hybrid DFT (HSE06) predicts that sodium platinum oxide (Na2Pt2O3) in P4_12_12 has a theoretical bandgap energy of 2.63 eV.
HSE06 level and multiphonon plus radiative capture, with detailed balance predicts that Al18Ga18N36 doped with calcium has a temperature of the DLTS peak of 466 K.
Our DFT code (PBEsol) gives Al2O3: α-Al2O3 with 1 Cl and 1 N added, and 3 O removed, structure 1a2d5a a ΔE vs. initial structure of -0.17 eV.
r2SCAN+rVV10 predicts that CsGaSe2-mC16 in C2/c has a formation energy of -1.16 eV/atom.
HSE (33% exact exchange) with Kumagai-Oba correction predicts that a solid solution of 1% ZnSe in ZnTe, doped to 10^19.93 cm⁻³ with P and to 10^19.3 cm⁻³ with Cl (growth at 1000 °C, anion share 0.32) has an acceptor energy level of 0.0482 eV.
VASP (PBEsol with hybrid band edges) gives GaSb grown at 475 °C and anion share 0.9 with Zn and O doping concentrations of 10^20.4 and 10^15 cm⁻³ (remark: an upper limit) a log10 dopant solubility [cm^-3] of 10.00.
DFT (r2SCAN) predicts that the Pd-Al compound PdAl3 in Pnma has a formation energy of -0.48 eV/atom.
DFT (r2SCAN) predicts that VFeAs2 in Pmn21 has a largest site-resolved magnetic moment of 2.17 μB, a saturation magnetisation μ_0M_s of 0.60 T, a magnitude of the spin polarization at the Fermi level of 53 % and an energetic preference for ferromagnetism over the lowest-lying alternative ordering of 20.5 meV per magnetic atom.
DFT (r2SCAN) gives A15 Ta3Sn a formation energy of -0.08 eV/atom.
r2SCAN+rVV10 gives iridium boride (IrB2) in C2/m a cell volume per atom of 9.3 Å^3/atom.
r2SCAN energies of spin-polarised determinants gives VV⁰ in 3C-SiC with back Sn at (+1.5, −2, −0.5)% strain a singlet–triplet splitting E(singlet) − E(triplet) of 0.11 eV.
DFT (r2SCAN) gives the Th-Ru-In compound ThRuIn in Pnma a cell volume per atom of 22.5 Å^3/atom.
PBE0 gives InAlSb2O8 in C2/c a formation energy of -1.83 eV/atom.
hybrid DFT (HSE06) gives GaOBr in Pmmn a theoretical bandgap energy of 3.88 eV.
DFT-PBE predicts that rocksalt YS(100) surface in Fm-3m has a workfunction of 2.42 eV.
r2SCAN+rVV10 gives CsSn2O2F5 in Cmmm a magnetic moment per atom of 0.00 μ_B/atom.